DFT results

| Compound | Case | Functional | d(H–Al) at the defect (64-atom host supercell, 1 k-point) [angstrom] | Total magnetic moment (spin contribution) [μ_B] |
|---|---|---|---|---|
| aluminum arsenide | V(As)-Hᵢ pair, charge +2, C3v symmetry | r2SCAN meta-GGA | 1.661 | 0 |